Simulation summary

| formula | space group | system | theory | result |
|---|---|---|---|---|
| rhombohedral NbLi2SbO6 | R3 | - | PBE | cell volume per atom 11.9 Å^3/atom |
| AgLi3H8N4 | I-4 | -3% biaxial strain in the (001) plane | MACE-MPA-0+D3(BJ) (machine-learned potential) | energy difference ΔE with respect to the unstrained lattice 2.768 meV per atom; average in-plane normal stress (+ tensile, − compressive) -1.756 GPa |
| rhombohedral TiWC | R3m | - | PBEsol | E_form -0.42 eV atom⁻¹ |
| Ba2SrZr3O9 | P4/mmm | - | SevenNet-l3i5+D3(BJ) (machine-learned potential) | cell volume per atom 14.9 Å^3/atom |